First-principles data

Cu5Sc4Ca [P4/mmm, #123] by r²SCAN → heat of formation -0.21 eV per atom
GaIn2Au4Ba2 [I4/mmm, #139] by r²SCAN → In NQCC (absolute value) 33.7 MHz, highest In NQR frequency 5.62 MHz, EFG tensor eigenvalue Vzz for Ga 9.58 ×10²¹ V/m², Ga-site field-gradient asymmetry parameter 0.00, Ga NQCC (absolute value) 39.6 MHz, highest Ga NQR frequency 19.8 MHz
RuMnNb6 [I4/mmm, #139] by r²SCAN → electronic density of states at the Fermi level N(EF) 0.65 per eV per atom
VCa2BaF8 [P2/m, #10] by r2SCAN+U → heat of formation -3.83 eV per atom
AlGaS2 [C2/c, #15] by HSE06 → calculated minimum direct band gap 2.35 eV, calculated band gap in the presence of spin-orbit coupling 2.27 eV
In3CuCa [I4mm, #107] by r²SCAN → EFG tensor eigenvalue Vzz for Ca 1.43 ×10²¹ V/m², Ca-site field-gradient asymmetry parameter 0.00, Ca NQCC (absolute value) 1.41 MHz, highest Ca NQR frequency 0.302 MHz, EFG tensor eigenvalue Vzz for Cu -2.03 ×10²¹ V/m², Cu-site field-gradient asymmetry parameter 0.00
Ni6ScP4 [P-6m2, #187] by r²SCAN → CIE L* 71, CIELAB red-green coordinate a* 4, CIELAB b* (+ yellow, − blue) 0.00, chroma C* 4
NbVCrMn [F-43m] by r²SCAN → shortest Nb–Cr distance 2.61 Å, shortest Nb–Mn distance 2.61 Å, shortest V–Cr distance 2.61 Å
C8H7CdFO6 [P-1, #2] by HSE06 → calculated minimum direct band gap 4.68 eV, calculated band gap in the presence of spin-orbit coupling 4.63 eV
C7H20ClO2PSi2 [P-1] by r2SCAN+rVV10 → mean Bader atomic volume of hydrogen 6.8 Å³, mean Bader atomic volume of silicon 4.5 Å³, mean Bader atomic volume of carbon 14.4 Å³, mean Bader atomic volume of phosphorus 4.3 Å³, mean Bader atomic volume of oxygen 17.1 Å³, mean Bader atomic volume of chlorine 31.1 Å³
TaUO5 [P2221, #17] by r2SCAN+U → shortest Ta–O distance 1.80 Å, shortest U–O distance 2.04 Å
YCo2P2 [P4/nmm] by r²SCAN → worst-axis ρ0λ 30.7 ×10⁻¹⁶ Ω m², charge-current spin polarization Pj 20 %
barium monoferrite (BaFe2O4) [P6322, #182] by r2SCAN+U → electron density-of-states effective mass 6.2 mₑ, NC (300 K) 3.9e+20 cm⁻³, energy offset of the next same-spin conduction band 0.00 eV, hole effective mass 5.0 mₑ, m*_DOS,h 11 mₑ, effective density of states in the valence band at 300 K 9.1e+20 cm⁻³
Bi2GaNi7As2 [I4/mmm, #139] by r²SCAN → N(EF) including spin-orbit coupling 0.40 per eV per atom
Al2Ag [Pmmn, #59] by r²SCAN → interband part of Im ε(ω) at a photon energy of 0.5 eV 92, interband part of Im ε(ω) at a photon energy of 0.75 eV 87, interband part of Im ε(ω) at a photon energy of 1 eV 69, interband part of Im ε(ω) at a photon energy of 1.25 eV 45, interband part of Im ε(ω) at a photon energy of 1.5 eV 30, interband part of Im ε(ω) at a photon energy of 2 eV 20
Th2Cd3Sn3 [Pmmm] by r²SCAN → first-neighbor distance r(Cd–Cd) 3.20 Å, shortest Th–Sn distance 3.23 Å, shortest Cd–Sn distance 3.25 Å